[HISS] monoclinic FePt2Ni8(100) slab [C2/m], film 18.5 angstroms in thickness (remark: doubtful: the cells may be in different spin or electronic states, so their differences needn't come from the stated change): density of states within about 0.2 eV of the Fermi level = 0.227 states/eV per atom, spin polarisation near the Fermi level = 5.01 %, largest spin moment on one atom = 3.309 μB